DFT results

When the gas-phase ligand exchange Cu(dmap)2 + Si2H6 → CuH(dmap) + CH3N(CH3)CH2CH(CH3)OSiH2SiH3 (dmap: 1-dimethylamino-2-propoxide) is calculated with transition-state theory with Eckart tunneling on r²SCAN-D4//ωB97X-D3(BJ) (remark: not checked against measurements), the log₁₀ of the rate coefficient in cm³ molecule⁻¹ s⁻¹ at 100 °C in the high-pressure limit is -17.5, the log₁₀ of the rate coefficient in cm³ molecule⁻¹ s⁻¹ at 200 °C in the high-pressure limit is -17.0, the log₁₀ of the rate coefficient in cm³ molecule⁻¹ s⁻¹ at 300 °C in the high-pressure limit is -16.6 and the log₁₀ of the rate coefficient in cm³ molecule⁻¹ s⁻¹ at 400 °C in the high-pressure limit is -16.4.

We ran DFT-r2SCAN on an O atom (bonded to 2 In and 1 Zn at 1.97 to 2.13 Å) in a-In–Ga–Zn–O with cation ratio In:Ga:Zn = 5:1:3 (undefected host, quenched structure no. 3) (remark: such values missed their lab check; a learned potential made the glass) and found that its NQCC C_Q for ¹⁷O is 2.94 MHz and its η (EFG) is 0.73.

We ran r²SCAN-D4//PBE0-D3(BJ) on the gas-phase reaction Al(CH3O)Cl2 → Al(HCHO)Cl + HCl (remark: not checked against measurements) and found that its enthalpy of reaction at 298 K is 376.7 kJ/mol.

We ran PBEsol on r²SCAN geometries on amorphous CaMgSi2O6 with one added Ni atom (charge state +1, EF at midgap, averaged over the lowest-energy site of each cell) (remark: not checked against measurements; a learned potential made the glass) and found that its E_sol (ref. bulk Ni) is 1.90 eV and its insertion energy relative to an isolated Ni atom is -3.56 eV.

When O-site F in amorphous In-Ga mixed oxide ([In]:[Ga] = 1:5) (O site, d(Ga–O) = 1.83, 1.95, 1.95 Å in the defect-free cell, EF = E_CBM, chemical potentials from ½F2 and ½O2) is calculated with HISS (remark: a learned potential made the glass; not checked against measurements; one site in one model), the E^f (q = +1) is -0.23 eV and the E^f (q = -1) is 0.75 eV.

We ran r²SCAN+rVV10 on a C atom (in C11H21O2; bonded to H, O and 2 C) of reacted 2,2,6,6-tetramethyl-3,5-heptanedione (enol) (turned into C11H21O2 (with H from the slab, on Si)) on 2×1-reconstructed Si(100) slab with both atoms of every dimer singly H-terminated (surface coverage 0.42 nm⁻²) (remark: other products may be lower) and found that its d(C–H) is 1.10 angstrom, its d(C–O) is 1.45 angstrom, its lower end of the C–C bond-length range is 1.50 angstrom, its length of the longest carbon–carbon bond is 1.55 angstrom and its z coordinate relative to the highest non-hydrogen atom of the slab without adsorbate is 2.6 angstrom.

We ran RPBE//rev-vdW-DF2 on the loss of one H atom from adsorbed CH3CHC to the Ir(211) surface, leaving CH2CHC* and H* (remark: not checked against measurements) and found that its reaction energy relative to isolated adsorbed species, without coadsorbate interactions is -0.21 eV.

We ran r²SCAN ΔSCF on r²SCAN+rVV10 geometries on a Si atom (in C3H9Si; bonded to 3 C, and to O of the surface) of the adsorbed product of the step SiMe3(NMe2) → SiMe3* + NMe2* on clean α-Al2O3(0001) (surface coverage 0.73 nm⁻²) (remark: not checked against measurements; the product may have lower forms) and found that its Si 2p3/2 core-level shift relative to Si bonded to N and 3 C in gas-phase SiMe3(NMe2) is -0.47 eV, its initial-state part of the Si 2p3/2 shift (relative to Si bonded to N and 3 C in gaseous SiMe3(NMe2)) is 0.37 eV and its final-state (screening) part of the Si 2p3/2 shift (relative to Si bonded to N and 3 C in gaseous SiMe3(NMe2)) is -0.84 eV.

We ran LAK on r²SCAN geometries on an H atom (of a hydroxyl; nearest O at 0.991 and 1.77 Å; its O has Zn at 1.92 Å (which has 4 O), In at 2.28 Å (6 O), In at 2.33 Å (5 O)) at interstitial H (charge -1; as a hydroxyl; nearest metals Zn at 2.4 Å, Zn at 2.5 Å, In at 2.6 Å, In at 2.8 Å and In at 3.0 Å) in a-In–Ga–Zn–O with cation ratio In:Ga:Zn = 2:1:1 (remark: such values missed their lab check, which had only other elements; a learned potential made the glass; metals trap two of the electrons, and in HSE06 such forms are almost never as stable as charge +1) and found that its ²H quadrupole coupling constant C_Q is 0.213 MHz and its η (EFG) is 0.04.

We ran DFT-r2SCAN on Al-substituted SiGe (F-43m, Ge-site dopant fraction 6.25%, dopant concentration 1.5×10²¹ cm⁻³) (ordered alloy, periodically repeated neutral dopants, lattice constants fixed at the undoped r2SCAN values, no SOC) (remark: the same calculation in HSE06 missed its lab check) and found that its optical effective mass of the valence-band holes is 0.354 m_0 and its unscreened Drude plasma energy is 2.39 eV.

When the etch step (*N)3Si(NH2) + HF(g) → (*N)3SiF + NH3(g) (HF replacing NH2, with a neighbouring group of the surface as the proton's relay) on (10-10) face of beta-Si3N4 carrying 4.5 NH2 and 4.5 NH groups per square nanometer (periodic slab with a lateral area of 1.32 nm²) is calculated with r²SCAN+rVV10 (remark: not checked against measurements), the binding energy of the reactant to the surface (negative if bound) is -0.90 eV, the energy of the separated products relative to the separated reactants is -1.13 eV, the ΔE (separated reactants → adsorbed products) is -1.52 eV and the energy required to desorb the volatile reaction product is 0.38 eV.

When the reaction O-H* + MoO2Cl2 → O-MoO2Cl* + HCl at a full inhibitor layer of acetic acid (bound by AcOH + OH* → C2H3O2* + H2O; 4.1 per nm²), less one molecule per cell, on amorphous TiO2 with 4.1 OH/nm² (lateral cell area: 1.46 nm²) is calculated with optB88-vdW//r²SCAN+rVV10 (remark: not checked against measurements; one patch of a glass that a learned potential made), the transition-state energy referenced to the reactants at infinite separation is -0.30 eV, the activation energy Ea referenced to the adsorbed state is 0.69 eV, the transition-state energy difference between the inhibited and uninhibited surfaces (inhibited − uninhibited, each at its best site) is 0.48 eV, the energy of the adsorbed products relative to the separated reactants is -0.78 eV and the energy of the separated products relative to the separated reactants is -0.46 eV.

We ran rev-vdW-DF2 on CH3I/TiSi(210) (Si termination, lattice parameters b < c < a) and found that its ΔZPE of adsorption is 0.01 eV, its adsorbate net charge from Bader charge analysis is -0.03 e, its adsorption-induced work function change at a coverage of one adsorbate per 0.97 nm² is -0.63 eV and its highest adsorbate normal-mode frequency (harmonic approximation) is 3101 cm-1.

When the reactant complex of the gas-phase reaction Si(CH3)3(OCH3) + Si(NH2)(OSiH3)3 → Si(CH3)3(NH2) + Si(OCH3)(OSiH3)3 (singlet; second reactant: a molecular model of an amino group on oxide; surface modeled: silicon oxynitride) is calculated with ωB97M-V//ωB97X-D3(BJ) (remark: not checked against measurements), the H(298 K) − ΣH(free reactants, 298 K) is -30.7 kJ/mol.

We ran ωB97X-D3(BJ) on gaseous Ru(CO)4(SMe2)⁺ (doublet, cation of: tetracarbonyl(dimethyl sulfide)ruthenium) and found that its zero point energy (ZPE) is 3.054 eV.

When a slab model of the orthorhombic Pbcn Hf0.5Zr0.5O2 (101) surface (free-standing, 5 cation layers) (indexed with a = 4.9 Å, b = 5.7 Å, c = 5.2 Å, alternating Hf/Zr layers, no adsorbates) is calculated with LDA on r²SCAN+rVV10 geometries (remark: not checked against measurements), the bulk energy difference ΔE, parent phase minus monoclinic (P21/c) phase is 194.4 meV per cation.

We ran HSE06//r²SCAN+rVV10 on the removal of one surface atom as SCl2(g) on monolayer MoS2 with 11.5 Cl per nm² adsorbed (lateral cell area of 1.40 nm²) (remark: not checked against measurements; a rebuilt layer, which a real surface needn't reach; an upper bound) and found that its E_removal (easiest site found, any ligands from the surface) is 0.73 eV.

When an intermediate complex in the ligand exchange Ga(CH3)3 + AlH3 → GaH(CH3)2 + AlH2(CH3) in the gas phase (S = 0, new bonds formed and old bonds not yet broken) is calculated with ωB97X-D3(BJ), the gallium–carbon distance for the bond that the reaction cleaves is 2.23 angstrom, the Mayer bond order of the Ga–C bond broken in the reaction is 0.47, the aluminum–hydrogen distance for the bond that the reaction cleaves is 1.73 angstrom, the Mayer bond order of the Al–H bond broken in the reaction is 0.47, the r_Ga–H (bond formed during the reaction) is 1.74 angstrom and the MBO(Ga–H) for the bond formed during the reaction is 0.44.

When gaseous SnH(CF3)⁻ (doublet, anion of: hydrido(trifluoromethyl)tin) is calculated with ωB97X-D3(BJ), the zero point energy (ZPE) is 0.478 eV, the lowest vibrational frequency in the harmonic approximation is 123 cm-1 and the harmonic wavenumber of the highest-frequency mode is 1639 cm-1.

We ran detailed balance with unit sticking on rev-vdW-DF2 on HF adsorbed on Ru/Si-terminated CsCl-type RuSi(110) (remark: this method missed its lab check on binding energies) and found that its log10(kd/s⁻¹) for desorption at 200 °C is 11.7, its log10(kd/s⁻¹) for desorption at 300 °C is 11.9 and its log10(kd/s⁻¹) for desorption at 400 °C is 12.0.

We ran scalar-relativistic ωB97M-V on a pair of neutral S and Ti atoms in vacuum (lowest state identified, atoms colliding head-on, vs. initial relative kinetic energy) (remark: not checked against measurements) and found that its distance of closest approach r0 at E = 1000 eV is 0.4568 angstrom and its distance of closest approach r0 at E = 3000 eV is 0.2986 angstrom.

When the H⁻ + WH5⁺ (rearranged) ion-pair channel of gas-phase WH6 under electron impact is calculated with ωB97M-V//ωB97X-D3(BJ) (remark: not checked against measurements), the 0 K thermochemical threshold energy is 10.44 eV.

When GaBr3 on the (101) face of low-cristobalite SiO2 bearing 4.9 single silanol groups per nm² (not dissociated, surface concentration 0.61E14 cm-2) is calculated with r²SCAN+rVV10 (remark: this method missed its lab check; counts from the monomer, though the vapour can be largely dimers), the adsorption energy, defined as E(adsorbate/surface) − E(surface) − E(free adsorbate) is -1.23 eV.

We ran LAK on r²SCAN geometries on an O atom (bonded to 3 In; 3.66 Å from the defect) at an O vacancy holding one H (charge +1; as H on metal; the missing O was bonded to 4 In and 1 Zn; nearest metals Zn at 1.9 Å, In at 2.4 Å, In at 2.6 Å, In at 2.8 Å and In at 2.8 Å) in non-crystalline In-Zn oxide of metal composition In:Zn = 5:1 (remark: such values missed their lab check; a learned potential made the glass) and found that its NQCC C_Q for ¹⁷O is 5.20 MHz.

We ran r²SCAN-D4//ωB97X-D3(BJ) on the gas-phase dissociative ionization e⁻ + Si(iPr)Cl2 → SiCl2⁺ + iPr + 2 e⁻ (remark: not checked against measurements) and found that its 0 K thermochemical threshold energy is 11.12 eV.

When a pair of neutral Sn and Au atoms in vacuum (for the lowest state found, signed by the polarity of the gold end) is calculated with scalar-relativistic r²SCAN, the net electric dipole at a pair distance of 0.4 Å is 0.78 D, the net electric dipole at a pair distance of 0.45 Å is -0.53 D, the net electric dipole at a pair distance of 0.5 Å is 2.24 D, the net electric dipole at a pair distance of 0.6 Å is -1.00 D, the net electric dipole at a pair distance of 0.7 Å is -1.67 D and the net electric dipole at a pair distance of 0.8 Å is -1.88 D.

When an unsupported 6-cation-layer (100) slab cleaved from ferroelectric o-HfO2 (Pca21) (polar axis along c, 1 NH3 adsorbed on each surface per 25 Å² cell) is calculated with r²SCAN+rVV10 (remark: not checked against measurements; sensitive to the arrangement of H), the mean d(cation–NH2) for NH2 bonded to 2 cations on the face with higher E_vac is 2.23 angstrom, the average Bader charge of NH2 bridging 2 cations on the termination with the higher vacuum level is -0.57 e, the mean M–(μ_2-O) bond distance on the face with the higher vacuum energy level is 2.00 angstrom, the mean atoms-in-molecules (AIM) charge per O atom bonded to 2 cations at the face whose vacuum level lies higher is -1.26 e, the mean M–(μ_3-O) bond distance on the face with the higher vacuum energy level is 2.14 angstrom and the mean atoms-in-molecules (AIM) charge per O atom bonded to 3 cations at the face whose vacuum level lies higher is -1.35 e.

When Ga on C's site in C in Fd-3m (charge -1, no free-carrier scattering) is calculated with r²SCAN + T-matrix and Boltzmann transport (remark: this method missed its lab check on dopants that give free carriers), the critical defect concentration for a 10% drop in κL at 300 K is 1.4e+18 cm^-3 and the critical defect concentration for a 50% drop in κL at 300 K is 2.2e+19 cm^-3.

When the gas-phase abstraction Ni(tmeda)Cl2 + H → Ni(CH3N(CH3)CH2CHN(CH3)CH3)Cl2 + H2 (tmeda: tetramethylethylenediamine) is calculated with ωB97X-D3(BJ), the reacting C-H bond length in reactant 1 is 1.11 angstrom, the Mayer bond index for the C-H bond that reacts in the first reactant is 0.93, the Hirshfeld partial charge on the Ni atom of the first reactant is 0.28 e and the Hirshfeld charge of the reaction-site C atom in the first reactant is -0.02 e.

When gaseous SnCl(OEt) (name: chloro(ethoxo)tin) is calculated with binary-encounter-Bethe (BEB) theory on Hartree-Fock orbitals with an ωB97M-V threshold (remark: not checked against measurements), the total ionisation cross section σ_ion for 10 eV electrons is 0.0212 Å², the total ionisation cross section σ_ion for 12 eV electrons is 0.416 Å², the total ionisation cross section σ_ion for 15 eV electrons is 1.97 Å², the total ionisation cross section σ_ion for 20 eV electrons is 5.13 Å², the total ionisation cross section σ_ion for 30 eV electrons is 9.51 Å² and the total ionisation cross section σ_ion for 50 eV electrons is 13.0 Å².

When zinc blende GaN with Mg on 12.5% of the cation sites and Hf on 12.5% of the cation sites (stress-free, one quasi-random Ga36Mg6Hf6N48 cell) is calculated with r²SCAN+rVV10, the cell volume per cation is 23.86 Å3.

We ran ωB97M-V//ωB97X-D3(BJ) on the gas-phase ion-pair formation e⁻ + SiEtCl2 → SiCl2⁻ + C2H5⁺ + e⁻ (remark: not checked against measurements) and found that its 0 K thermochemical threshold energy is 8.67 eV.